Calculated properties

Crystal; Symmetry; Case; Method; Remark; Result
Zr₃NbMg₂C₂; P3̄m1; P3m1 configuration, 0% heteroatomic pairs; DFT (LDA); doubtful: it includes the strain energy of another functional's geometry; formation energy -0.42 eV per atom
HfNbSnS6; P-31c; -; HSE06+D3(BJ); -; density of states within about 0.4 eV of the Fermi level 0.179 states/eV per atom
RbCrSe₂O₈; P3̄; up-up-down spin configuration; TASK; -; largest spin moment on one atom 3.004 μB
In₄Al₂P₃Sb₂As; R3; -2.25% equibiaxial strain in (101̄0); PET-OMat-S+D3(BJ) (machine-learned potential); -; volume 26.1 Å³ per atom